hexagonal Co1 Ir1 (#187) by DFT (r2SCAN) -> B_0 287 GPa
Ag2HgGeSe4 (P1) by r²SCAN+rVV10 -> B_0 39 GPa
Li3HgN (Pm-3m) by DFT (r2SCAN) -> B_0 48 GPa
tetragonal Al3 B2 Fe5 (#127) by DFT (r2SCAN) -> B_0 153 GPa
RbAgHfTe3 (P21/m) by r²SCAN+rVV10 -> B_0 28 GPa
hexagonal B1 La1 Pt1 Rh3 (#191) by DFT (r2SCAN) -> B_0 187 GPa
C14 Ti2Ni3Si by DFT (r2SCAN) -> B_0 197 GPa
Ac2Ge2Te (R-3m) by r²SCAN+rVV10 -> B_0 58 GPa
cubic Ba6 O8 Zr1 (#225) by DFT (r2SCAN) -> B_0 80 GPa
tetragonal Hg1 Se4 Si1 Tl2 (#121) by DFT (r2SCAN) -> B_0 29 GPa
Ca5Ga2Sb6 (Pbam) by r²SCAN+rVV10 -> B_0 44 GPa [lab value: bulk modulus 40.9 GPa (speed of sound)]
Sc3In2Te6 (C2/m) by DFT (r2SCAN) -> B_0 33 GPa
tetragonal Ag1 F6 K1 Ni2 (#123) by r²SCAN+U -> B_0 95 GPa
Mn5B3 (I4/mcm) by DFT (r2SCAN) -> B_0 194 GPa
Ca2RuIrO6 (C2/m) by DFT (r2SCAN) -> B_0 177 GPa
beta-KSiH3 (Pnma) by r²SCAN+rVV10 -> B_0 15 GPa